Crystal	Symmetry	System	Theory	Remark	Result
HfZrO$_4$ (HZO)	No. 7	($\mathrm{C_{O}}$ + $\mathrm{Si_{Hf}}$) complex, polar orthorhombic phase, Hf and Zr in alternate (001) planes, charge +1, spin 1/2, on the O site with 2 Hf and 1 Zr at a mean 2.11 Å, about C1 symmetry, nucleus: O with 2 Zr at 2.02 to 2.16 Å and 1 Hf at 2.08 Å, 2.78 Å from the atom with the most spin	HSE06	-	smallest-magnitude principal value of the ¹⁷O hyperfine tensor -5.19 MHz; ¹⁷O HFC principal value A$_{ii}$ (second largest in magnitude) -5.39 MHz; largest-magnitude principal value of the ¹⁷O hyperfine tensor -16.1 MHz; core contribution to the ¹⁷O Fermi contact term 2.77 MHz
Si(100)-(2×1) slab fully H-capped at the dimers, one H per dimer atom	-	etch step (*Si)SiF3 + HF(g) + HF(g) → *SiH + HF(g) + SiF4(g) (HF breaking the last Si-Si back bond, with a second HF as the proton's relay; once the site has reacted with 2 HF), 1.18 nm² cell	r2SCAN+rVV10	the relay never takes the proton	change in zero-point energy from the adsorbed state to the transition state -0.14 eV; ZPE(TS) − ZPE(separated reactants) 0.01 eV
In$_2$O$_3$ in the amorphous phase	-	O atom (bonded to 3 In; to 4 In without the defect; 3.70 Å from the defect) at interstitial H (charge -1; as a hydroxyl; nearest metals In at 2.5 Å, In at 2.6 Å, In at 2.7 Å, In at 2.9 Å and In at 3.0 Å)	HSE06 on r2SCAN geometries	such values missed their lab check; a learned potential made the glass; it may ionize in a larger cell; metals trap two of the electrons, and in HSE06 such forms are almost never as stable as charge +1; the sign means little, as η is near 1	¹⁷O quadrupolar coupling constant C_Q 3.64 MHz
one additional C atom incorporated in an amorphous TiN matrix	-	in one cell, at the most stable site, with nearby atoms Ti 2.10, Ti 2.12, Ti 2.13, Ti 2.15, Ti 2.20, Ti 2.28 Å away	r²SCAN	a most stable site has a host atom moved to another place, and a lower one may have been missed; a learned potential made the glass	atoms-in-molecules (AIM) net charge on the C atom -2.06 e; approx. partial volume V_C 7.5 Å3; maximum host-atom displacement d$_{max}$ (found for nitrogen) 2.69 Å
rutile GeO2	P42/mnm	Si on O's site	r2SCAN with HSE06 band edges	an unsure finite-size correction; such peaks were too low in GaN	emission peak energy for radiative electron capture in charge state +6 1.22 eV
(101) face of alpha-cristobalite SiO$_2$ carrying 4.9 hydroxyls per square nanometre as single silanols	-	Si atom (in C3H9O4Si; bonded to 2 O and C, and to O of the surface) of the adsorbed product of the step O-SiHMe(OEt)* + O3 → O-SiMe(OEt)(OOOH)* (earlier: SiHMe(OEt)2 binds at O-H and loses OEt as EtOH), coverage 0.61 per nm²	r2SCAN ΔSCF on r2SCAN+rVV10 geometries	not checked against measurements; the product may have lower forms	core-level Si 2p3/2 binding-energy shift (relative to Si bonded to H, 2 O and C in gaseous SiHMe(OEt)2) 1.17 eV; initial-state part of the Si 2p3/2 shift (relative to Si bonded to H, 2 O and C in gaseous SiHMe(OEt)2) 1.78 eV; final-state (screening) part of the Si 2p3/2 shift (relative to Si bonded to H, 2 O and C in gaseous SiHMe(OEt)2) -0.61 eV
aqueous PAA + HF oxidation of the Ge–Si bond of GeH(SiH$_3$)(OH)–SiH$_3$, a SiGe cluster model	-	3 further explicit waters, etchant at 1 mol/L, its parts already together, multistep oxidation	B3LYP-D4/C-PCM	this method missed its lab check; ωB97M-V's barriers for Ge and SiGe are far above those from measured etch rates	Gibbs energy change at 25 °C on going from the structure at the foot of the ωB97M-V barrier to the one at its top 58.5 kJ mol⁻¹
amorphous In-Ga-Zn-O (In:Ga:Zn = 1:2:1)	-	O atom (bonded to 1 Ga and 3 Zn; 3.46 Å from the defect) at an O vacancy (charge 0; the missing O was bonded to 2 Ga and 2 Zn; nearest metals Ga at 1.3 Å, Zn at 1.8 Å, Zn at 2.0 Å, Ga at 2.4 Å and Ga at 3.2 Å)	HSE06 on r2SCAN geometries	such values missed their lab check; a learned potential made the glass; includes a lasting rearrangement of the glass	¹⁷O quadrupolar coupling constant C_Q 2.61 MHz
amorphous In-Ga-Zn-O (In:Ga:Zn = 2:3:1)	-	O atom (bonded to 3 In; 3.91 Å from the defect) at an O vacancy with one H 2.9 Å away (charge -1; as H on metal; the missing O was bonded to 2 In and 2 Ga; the metals nearest to the vacant site are Zn at 0.9 Å, In at 2.2 Å, In at 2.4 Å, Ga at 2.6 Å and Zn at 3.4 Å)	r²SCAN	not checked against measurements; a learned potential made the glass; metals trap two of the electrons, and in HSE06 such forms are almost never as stable as charge +1; without the cell's charged background, about 0.2 eV higher per unit of positive charge; with the core hole its sign may differ	O 1s binding energy shift in the initial-state approximation, relative to the O mean in the pristine film -0.71 eV; change in the atom's initial-state O 1s binding energy on introducing the defect -0.17 eV
one Cd atom on free-standing nanoporous graphene with a F-terminated one-ring pore (6 C atoms removed, 6 rim atoms each bonded to one F)	-	-	RPBE on r2SCAN+rVV10 geometries	the same calculation in r2SCAN+rVV10 missed its lab check; a lower state that displaces an atom of the sheet isn't counted; a site away from the opening is lower	E$_b$ at the lowest-energy site, relative to the free atom (positive = bound) -0.07 eV; lowest-energy-site energy with respect to an adatom on the pristine monolayer -0.05 eV
HfO$_2$:La (Pca2₁, 12.5% cation-site substitution, 3.12% of O sites vacant for charge balance)	-	(001) film at +2% biaxial strain, one quasi-random Hf28La4O62 cell, uniform polarization reversal with oxygen crossing the cation planes, through Pbcm	PBEsol	not checked against measurements; the polar phase is strongly distorted; includes an atom's hop to another site	ferroelectric switching barrier 172.4 meV per formula unit; energy offset of the reversed-polarization state from the starting state, without dopant migration 43.9 meV per formula unit; P$_s$ = ΔP/2 along the c axis 78.0 μC cm⁻²
the aqueous cleavage of the Si-Br bond of Si(SiH3)3-Br (a cluster model of silicon after a halogen's etch) by OH⁻	-	no further explicit waters, etchant at 1 mol/L, direct path with no adduct	ωB97M-V/SMD//B3LYP-D4	this method missed its lab check; rough, as its top isn't a saddle; with so few waters the barrier may be far off	ΔE‡_elec(gas) contribution to ΔG‡ (25 °C) -87.6 kJ mol⁻¹; solvation part of ΔG$_{act}$ (continuum model, T = 25 °C) 77.3 kJ mol⁻¹; zero-point correction to the Gibbs free energy barrier at 25 °C 3.2 kJ mol⁻¹; finite-temperature enthalpy correction to the Gibbs free energy barrier (without ZPVE) at 25 °C 1.2 kJ mol⁻¹; -TΔS term in the Gibbs free energy barrier at 25 °C 25.0 kJ mol⁻¹